Computed values

PET-MAD, by classical dynamics predicts that CaY3H11 [R3m] (element: H, temperature: 600, vacancies: 2) has an activation energy for H diffusion with 2% H vacancies from MD with a universal potential of 0.44 eV.